First-principles data

Formula & Space group & System & Functional & Remark & Result \\
\hline
tetragonal Ti$_{5}$CN$_{4}$ & I4/m & Ti-site Mo (next to 2 C and 4 N), 1 in 15 & DFT-PBE & - & lattice parameter a 6.752 angstrom; c 4.267 angstrom; doped-site bond distance d$_{avg}$, averaged over the 6 nearest neighbours 2.179 angstrom; atomic volume change ΔΩ/Ω$_{0}$ 0.248 % \\
Ga4Se3S & - & neutral S vacancy in a sheet, 32-atom cell & DFT-PBEsol & doubtful & ionization energy 5.66 eV \\
(010) monoclinic ordered Ta$_{0.5}$Nb$_{0.5}$P$_{2}$ surface & Cm & 6.5 Å film & DFT-PBEsol & - & work function φ 4.57 eV \\
(100) orthorhombic AgInBi surface & Imm2 & 4.8 Å film & DFT-r2SCAN & - & calculated E$_{gap}$ 0.00 eV \\
InAlS3 & Cm & - & DFT-PBEsol & - & theoretical density 3.826 g/cm3; average nearest-neighbor distance 2.378 angstrom; lattice parameter a 15.56 angstrom; lattice constant b 3.734 angstrom; c 7.281 angstrom; lattice parameter β (conventional cell) 102.5 degrees \\
rhombohedral PbSnSTe & R3m & Pb-site Ag, 1 in 7 & PET-MAD-S 1.6 (machine-learned potential) & - & ΔE$_{sub}$ 0.97 eV \\
Sc5N4P & R-3m & - & DFT-PBE & - & electronic density of states near the Fermi level (within about 0.4 eV) 0.168 states/eV per atom \\
rhombohedral ordered In$_{0.5}$Ga$_{0.5}$As$_{0.5}$Sb$_{0.5}$ & R3m & Ga-site Zn, under +1.5% of biaxial strain in the (0001) plane (on the ordered crystal's own axes), 25% Zn & DFT (LDA) & - & electronic density of states near the Fermi level (within about 0.4 eV) 0.202 states/eV per atom \\
Nb2AsP & Imm2 & (010) surface, 6.8 Å film & DFT-r2SCAN & - & work function φ 4.71 eV \\
(100) monoclinic YSc$_{4}$N$_{5}$ surface & C2/m & 9.4 Å film & DFT-PBE & - & average nearest-neighbor distance 2.107 angstrom; film thickness measured between the outermost atomic centers 7.906 angstrom; smallest interatomic separation 2.023 angstrom \\
zinc-blende germanium carbide & - & - & DFT-PBEsol & - & theoretical density 5.909 g/cm3; average nearest-neighbor distance 1.977 angstrom; mean nearest-neighbour (NN) distance of germanium for a coordination number of 4 1.977 angstrom; mean nearest-neighbour (NN) distance of carbon for a coordination number of 4 1.977 angstrom \\
rock-salt TiN & Fm-3m & Zr substituting for Ti, 25% Zr & DFT-PBEsol & - & electronic density of states near the Fermi level (within about 0.4 eV) 0.416 states/eV per atom \\
rhombohedral SbGaSe$_{2}$Te & R3m & freestanding sheet, 1 layer & PBE+D4 & - & formation enthalpy -0.21 eV/atom \\
ordered CrOBr$_{0.25}$Cl$_{0.75}$ & - & freestanding sheet & HSEsol & doubtful & ionization energy 7.24 eV \\
(11$\bar{2}$0) trigonal Ga$_{2}$AlPAs$_{2}$ surface & P3m1 & 5.9 Å film & DFT-PBE & - & CBM depth below vacuum 4.94 eV \\
(110) rock-salt lanthanum monotelluride surface & - & 9.0 Å film & rVV10 & - & work function φ 3.10 eV \\
(11$\bar{2}$0) rhombohedral ordered Mg$_{0.2}$Cd$_{0.4}$Zn$_{0.4}$Te surface & R3m & 4.5 Å film & DFT-r2SCAN & - & ionization energy 5.75 eV \\
matlockite-type SrFCl & - & Cl-site Te, 1 in 8 & DFT-r2SCAN & - & cell spin magnetic moment 0.999 μB; maximum spin magnetic moment on a single atom 0.432 μB \\
cubic PdTe$_{2}$ (palladium ditelluride) & Pa$\bar{3}$ & Te-site P, 1 in 16 & DFT (LDA) & doubtful: it includes the strain energy of another functional's geometry & ΔE$_{sub}$ 0.55 eV \\
HfZrN2 & P-6m2 & - & DFT-PBE & - & electronic density of states near the Fermi level (within about 0.2 eV) 0.253 states/eV per atom \\
HfZr3C2N2 & Cm & - & DFT-PBE & - & electronic density of states near the Fermi level (within about 0.4 eV) 0.251 states/eV per atom \\
(010) orthorhombic CoNiGeSi surface & Pmc2$_{1}$ & 11.6 Å film & revPBE & doubtful: it includes the strain energy of another functional's geometry & surface energy γ 1.88 J m⁻² \\
rhombohedral ordered In$_{3}$Te$_{3.5}$Se$_{0.5}$ & R3m & far pair & rVV10 & doubtful & electronic density of states near the Fermi level (within about 0.4 eV) 0.310 states/eV per atom \\
(110) CsCl-type RhIn surface & Pm$\bar{3}$m & 6.8 Å film & WC & doubtful: it includes the strain energy of another functional's geometry & surface energy γ 1.29 J m⁻² \\
chalcopyrite CuGaS2 & I-42d & (110) surface, 7.5 Å film & DFT-r2SCAN & - & surface energy γ 0.55 J m⁻² \\
(010) orthorhombic Ga$_{3}$As$_{2}$Sb surface & Imm2 & 18.6 Å film & DFT-PBEsol & - & CBM depth below vacuum 4.05 eV \\
RuCoNi2Ge4 & Pm & neutral Co vacancy (site 1 of 2), 32-atom cell, from the pure elements & DFT-r2SCAN & doubtful: it includes the strain energy of another functional's geometry & formation enthalpy 0.56 eV \\
monoclinic ordered Mg$_{0.125}$Cd$_{0.125}$Zn$_{0.75}$O & Cm & - & DFT-PBEsol & - & conduction-band effective mass 0.14 m_0 \\
orthorhombic PdNiGe$_{2}$ & Pmc2$_{1}$ & - & DFT-PBEsol & - & electronic density of states near the Fermi level (within about 0.2 eV) 0.299 states/eV per atom \\
W2MoCrN4 & P-3m1 & - & DFT-PBEsol & doubtful & electronic density of states near the Fermi level (within about 0.4 eV) 0.484 states/eV per atom \\
(100) tetragonal ordered Ba$_{0.5}$Sr$_{0.5}$ZrO$_{3}$ surface & I$\bar{4}$2m & 8.8 Å film & DFT-PBE & - & surface energy γ 1.04 J m⁻² \\
hexagonal MgCo$_{2}$ & P6$_{3}$/mmc & - & DFT-PBEsol & - & electronic density of states near the Fermi level (within about 0.4 eV) 1.133 states/eV per atom; DOS spin polarization near E$_{F}$ -48.50 %; maximum spin magnetic moment on a single atom 1.322 μB \\